Simulation summary

| Compound | Space group | Functional | Calculated bandgap [eV] |
|---|---|---|---|
| Cd3Al2Si3O12 garnet | - | PBE0 | 5.7 |
| ZnAlAsSe | R3m | DD-RSH-CAM with spin-orbit coupling | 2.7 |